{"compound": "Ag5In2Sn2", "space_group": "P-1", "system": "(001) surface, film 11.2 angstroms in thickness", "method": "PBEsol+D3+SOC", "work function [eV]": 4.14}
{"compound": "AuCu5Zn2", "space_group": "Pbam", "method": "mBEEF", "density of states within about 0.4 eV of the Fermi level [states/eV per atom]": 0.277}
{"compound": "pyrochlore iridate Y2Ir2O7", "method": "optPBE-vdW", "density of states within about 0.4 eV of the Fermi level [states/eV per atom]": 0.434}
{"compound": "K2YBiS4", "space_group": "P2/m", "system": "neutral K vacancy (site 1 of 2), 32-atom cell, from the pure elements", "method": "DFT (LDA)", "remark": "doubtful: it includes the strain energy of another functional's geometry", "defect formation energy [eV]": 3.50}
{"compound": "C4Nb3W", "space_group": "R-3m", "system": "tantalum dopant on a tungsten site, substituted fraction x = 1/4", "method": "DFT-HSE06", "density of states within about 0.4 eV of the Fermi level [states/eV per atom]": 0.294}
{"compound": "Cu2S3Si", "space_group": "Cmc21", "system": "(110) surface, film 5.4 angstroms in thickness", "method": "DFT-HSE06", "surface energy [J/m²]": 0.38}
{"compound": "Au11PtSr", "space_group": "P-1", "system": "neutral gold monovacancy (site 2 of 7), 26-atom supercell", "method": "DFT-PBEsol", "density of states within about 0.4 eV of the Fermi level [states/eV per atom]": 0.339}
{"compound": "HfTi2SiO8", "space_group": "Cmm2", "system": "(100) surface, 9.6 Å film", "method": "GW (G0W0@PBE)", "calculated smallest direct gap [eV]": 3.479}
{"compound": "Sc6RhAs2", "space_group": "P-62m", "system": "(10-10) surface, 19.0 Å film", "method": "optB86b-vdW", "density of states within about 0.2 eV of the Fermi level [states/eV per atom]": 1.236}
{"compound": "Se2Te4W3", "space_group": "P-6m2", "system": "antimony dopant on a selenium site, substituted fraction x = 1/8", "method": "r2SCAN+rVV10", "lattice constant a [Å]": 3.471, "lattice constant c [Å]": 21.38, "mean distance from the doped site to its 3 nearest neighbours [Å]": 2.739, "change in volume per atom [%]": 0.382}
{"compound": "Pd2SiY", "space_group": "P63/mmc", "system": "(10-10) surface, film 3.7 angstroms in thickness", "method": "HISS", "density of states within about 0.2 eV of the Fermi level [states/eV per atom]": 0.325}
{"compound": "Al3CoNb2", "space_group": "P63/mmc", "system": "(10-10) surface, film 4.4 angstroms in thickness", "method": "DFT-r2SCAN", "surface energy [J/m²]": 2.13}
{"compound": "titanium orthosilicate (TiSiO4)", "space_group": "F-43m", "method": "r2SCAN+D3(BJ)", "calculated widest gap near the Fermi level [eV]": 4.603, "calculated gap between filled and empty levels [eV]": 4.603}
{"compound": "NiPd5", "space_group": "R32", "method": "DFT-PBEsol", "elastic constant C13 [GPa]": 146.9, "elastic constant C33 [GPa]": 306.9, "elastic constant C44 [GPa]": 39.78, "largest spin moment on one atom [μB]": 0.976, "Poisson's ratio (Hill average)": 0.374, "longitudinal speed of sound in a polycrystal [km/s]": 4.873}
{"compound": "Ca5F2N4Nb", "space_group": "Amm2", "system": "neutral calcium monovacancy (4-fold site), vs. pure elements, 36 atoms/cell", "method": "DFT-HSE06", "remark": "doubtful: it includes the strain energy of another functional's geometry", "defect formation energy [eV]": 0.42}
{"compound": "Fe3Ni5", "space_group": "R3m", "method": "DFT-r2SCAN", "energy of formation [eV per atom]": 0.01}
{"compound": "HfN3Sc2", "space_group": "P-3m1", "system": "carbon dopant on a nitrogen site (next to 3 Hf and 3 Sc), substituted fraction x = 1/12", "method": "DFT-HSE06", "substitution energy [eV]": 1.87}
{"compound": "Ta2VMoC2", "space_group": "P3m1", "system": "Mn substituting for V, 1 in 4", "method": "DFT-r2SCAN", "remark": "doubtful: the average over energy may be far from the value at the Fermi level itself, and can even change the other way", "density of states within about 0.4 eV of the Fermi level [states/eV per atom]": 0.448}
{"compound": "ScAsSe", "space_group": "Pnma", "system": "(001) surface, 4.5 Å film", "method": "HISS", "ionization potential [eV]": 6.09}
{"compound": "Se4SnZr", "space_group": "Imm2", "system": "2D slab, 2L", "method": "DFT-HSE06", "remark": "doubtful: this k-mesh is coarse for a metal", "ionization potential [eV]": 5.84}
{"compound": "Ti3MoIr2", "space_group": "Cmmm", "system": "(100) surface, 4.4 Å film", "method": "DFT-PBEsol", "surface energy [J/m²]": 2.53}
{"compound": "Nb2ScSi2", "space_group": "P4/mbm", "system": "neutral antisite niobium on the scandium sublattice, 30-atom supercell", "method": "DFT-r2SCAN", "mean outward shift of the defect site's first shell of neighbours [Å]": 0.006, "largest shift of a host atom [Å]": 0.037}
{"compound": "Ag3InMg2", "space_group": "P-3m1", "method": "PET-MAD-S 1.6 (machine-learned potential)", "energy of formation [eV per atom]": -0.18}
{"compound": "Al4As4GaP", "space_group": "Imm2", "method": "TASK", "calculated band gap [eV]": 2.44}
{"compound": "Al12NiRu", "space_group": "Amm2", "method": "OFR2", "density of states within about 0.4 eV of the Fermi level [states/eV per atom]": 0.395}
{"compound": "F6PdTl2", "space_group": "Fm-3m", "method": "DFT-HSE06", "volume [Å³ per atom]": 18.9}
{"compound": "AlCu2Ga5Ir2Ni2", "space_group": "I4mm", "method": "DFT-r2SCAN", "energy of formation [eV per atom]": -0.32}
{"compound": "Mo4NbTa3", "space_group": "P4/mmm", "system": "hafnium dopant on a niobium site, substituted fraction x = 1/4", "method": "DFT-r2SCAN", "substitution energy [eV]": 0.40}
{"compound": "MgNb2O8Zr", "space_group": "C2", "system": "neutral oxygen monovacancy (site 2 of 4), vs. pure elements, 24 atoms/cell", "method": "DFT-HSE06", "remark": "doubtful: it includes the strain energy of another functional's geometry", "defect formation energy [eV]": 5.37}
{"compound": "Fe5Pd", "space_group": "P2/m", "method": "DFT-PBEsol", "longitudinal speed of sound in a polycrystal [km/s]": 5.821, "transverse speed of sound in a polycrystal [km/s]": 2.940, "elastic Debye temperature [K]": 429.1}
{"compound": "CaSr4Zn", "space_group": "P4/mmm", "system": "(101) surface, film 11.5 angstroms in thickness", "method": "WC", "density of states within about 0.2 eV of the Fermi level [states/eV per atom]": 1.432}
{"compound": "Nb4B2SnAs", "space_group": "P-6m2", "system": "(11-20) surface, 5.0 Å film", "method": "SOGGA", "work function [eV]": 3.99}